| Compound | Space group | Method | K0 [GPa] |
|---|---|---|---|
| Pd3AuZn4 | No. 123 | DFT-r2SCAN | 153 |
| lacunar spinel GaV4Se8 | No. 216 | DFT-r2SCAN | 68 |
| BiHgN | No. 12 | r2SCAN+rVV10 | 16 |
| Ba8PtO2 | C2/m | r2SCAN+rVV10 | 11 |